diffusion Monte Carlo on cohesion (with LDA's fixed nodes, against r2SCAN) predicts that X2-scandium oxyorthosilicate has a cohesive energy correction ΔE_coh from diffusion quantum Monte Carlo of -0.05 eV atom⁻¹.
diffusion Monte Carlo on cohesion (with LDA's fixed nodes, against r2SCAN+rVV10) predicts that tetragonal Rb2CaF4 (I4/mmm) has a cohesive energy correction ΔE_coh from diffusion quantum Monte Carlo of -0.13 eV atom⁻¹.
diffusion Monte Carlo on cohesion (with LDA's fixed nodes, against r2SCAN) predicts that α-strontium aluminate has a cohesive energy correction ΔE_coh from diffusion quantum Monte Carlo of 0.03 eV atom⁻¹.
diffusion Monte Carlo on cohesion (with LDA's fixed nodes, against r2SCAN) gives monoclinic BaAl4Se7 (Pc) a cohesive energy correction ΔE_coh from diffusion quantum Monte Carlo of 0.02 eV atom⁻¹.
diffusion Monte Carlo on cohesion (with LDA's fixed nodes, against r2SCAN) predicts that monoclinic KH2PO3S (Cm) has a cohesive energy correction ΔE_coh from diffusion quantum Monte Carlo of -0.04 eV atom⁻¹.
diffusion Monte Carlo on cohesion (with LDA's fixed nodes, against r2SCAN) gives orthorhombic ScSBr (Pmmn) a cohesive energy correction ΔE_coh from diffusion quantum Monte Carlo of -0.05 eV atom⁻¹.
diffusion Monte Carlo on cohesion (with LDA's fixed nodes, against r2SCAN) gives Li2SiO3 (Cmc21) a cohesive energy correction ΔE_coh from diffusion quantum Monte Carlo of 0.01 eV atom⁻¹.
diffusion Monte Carlo on cohesion (with LDA's fixed nodes, against r2SCAN) gives monoclinic Al4SiO8 (C2/m) a cohesive energy correction ΔE_coh from diffusion quantum Monte Carlo of 0.02 eV atom⁻¹.
diffusion Monte Carlo on cohesion (with LDA's fixed nodes, against r2SCAN+rVV10) predicts that orthorhombic barium disilicide has a cohesive energy correction ΔE_coh from diffusion quantum Monte Carlo of -0.35 eV atom⁻¹.
diffusion Monte Carlo on cohesion (with LDA's fixed nodes, against r2SCAN) gives wurtzite magnesium selenide a cohesive energy correction ΔE_coh from diffusion quantum Monte Carlo of -0.02 eV atom⁻¹.
diffusion Monte Carlo on cohesion (with LDA's fixed nodes, against r2SCAN) predicts that cubic yttrium oxide has a cohesive energy correction ΔE_coh from diffusion quantum Monte Carlo of 0.12 eV atom⁻¹.
diffusion Monte Carlo on cohesion (with LDA's fixed nodes, against r2SCAN+rVV10) predicts that tetragonal BaSe2S (P-421m) has a cohesive energy correction ΔE_coh from diffusion quantum Monte Carlo of -0.19 eV atom⁻¹.
diffusion Monte Carlo on cohesion (with LDA's fixed nodes, against r2SCAN) gives Be3N2 (P63/mmc) a cohesive energy correction ΔE_coh from diffusion quantum Monte Carlo of -0.22 eV atom⁻¹.
diffusion Monte Carlo on cohesion (with LDA's fixed nodes, against r2SCAN) predicts that orthorhombic calcium chloride (Pnnm) has a cohesive energy correction ΔE_coh from diffusion quantum Monte Carlo of 0.01 eV atom⁻¹.
diffusion Monte Carlo on cohesion (with LDA's fixed nodes, against r2SCAN+rVV10) predicts that cubic rubidium calcium fluoride has a cohesive energy correction ΔE_coh from diffusion quantum Monte Carlo of -0.12 eV atom⁻¹.
diffusion Monte Carlo on cohesion (with LDA's fixed nodes, against r2SCAN) predicts that orthorhombic LiCaAs (Pnma) has a cohesive energy correction ΔE_coh from diffusion quantum Monte Carlo of -0.07 eV atom⁻¹.
diffusion Monte Carlo on cohesion (with LDA's fixed nodes, against r2SCAN+rVV10) gives rhombohedral KNa2YI6 (R3) a cohesive energy correction ΔE_coh from diffusion quantum Monte Carlo of -0.01 eV atom⁻¹.
diffusion Monte Carlo on cohesion (with LDA's fixed nodes, against r2SCAN) predicts that Mg7Al22O40 (Cm) has a cohesive energy correction ΔE_coh from diffusion quantum Monte Carlo of -0.06 eV atom⁻¹.
diffusion Monte Carlo on cohesion (with LDA's fixed nodes, against r2SCAN) predicts that trigonal SrAlIO6 (P-31c) has a cohesive energy correction ΔE_coh from diffusion quantum Monte Carlo of -0.08 eV atom⁻¹.
diffusion Monte Carlo on cohesion (with LDA's fixed nodes, against r2SCAN) gives monoclinic Na5IO6 (C2/m) a cohesive energy correction ΔE_coh from diffusion quantum Monte Carlo of -0.07 eV atom⁻¹.
diffusion Monte Carlo on cohesion (with LDA's fixed nodes, against r2SCAN+rVV10) gives orthorhombic SrH2Cl4 (Fdd2) a cohesive energy correction ΔE_coh from diffusion quantum Monte Carlo of -0.05 eV atom⁻¹.
diffusion Monte Carlo on cohesion (with LDA's fixed nodes, against r2SCAN) predicts that cubic NaBa4B3N6 (Im-3m) has a cohesive energy correction ΔE_coh from diffusion quantum Monte Carlo of -0.12 eV atom⁻¹.
diffusion Monte Carlo on cohesion (with LDA's fixed nodes, against r2SCAN+rVV10) gives Ca4NH5 (Immm) a cohesive energy correction ΔE_coh from diffusion quantum Monte Carlo of -0.20 eV atom⁻¹.
diffusion Monte Carlo on cohesion (with LDA's fixed nodes, against r2SCAN) gives hexagonal Sr3AsP2 (P-62m) a cohesive energy correction ΔE_coh from diffusion quantum Monte Carlo of -0.14 eV atom⁻¹.